* AlSc2YN4 in No. 47: PBEsol E − E(Pmm2 ordering) -53.27 meV atom⁻¹
* Ga5N2P2As in R3m, -2% uniaxial strain along [0001]: PET-MAD-S 1.6 (machine-learned potential) energy relative to the unstrained structure 4.383 meV atom⁻¹, uniaxial stress (+ tensile, − compressive) -4.077 GPa
* MoSnS4 in No. 156, at 4 GPa: LDA density of states within about 0.2 eV of the Fermi energy 0.200 states/eV per atom
* wurtzite tin carbide in No. 186, +0.75% biaxial strain parallel to (0001): GW (G0W0@PBE) theoretical E_g (direct) 1.176 eV